Crystal & Symmetry & Theory & Result \\
\hline
Ca2NiPaO6 & C2/m & r²SCAN+U & average Bader volume of Ca 12.2 Å³; average Bader volume of Ni 8.0 Å³; average Bader volume of Pa 15.3 Å³; average Bader volume of O 13.5 Å³ \\
Y$_2$NICl$_2$ & C2/m & r²SCAN+rVV10 & calculated direct band gap 2.29 eV; bandgap calculated with spin–orbit coupling (SOC) 2.15 eV \\
Sn$_2$Ru$_2$CaB & P4/mmm & DFT (r2SCAN) & real permittivity ε′ at 633 nm 5.8; imaginary part of the dielectric function at 633 nm 14 \\
GaCu$_3$Sc$_2$ & R$\bar{3}$m & DFT (r2SCAN) & average Bader volume of Sc 11.7 Å³; average Bader volume of Cu 16.8 Å³; average Bader volume of Ga 17.9 Å³ \\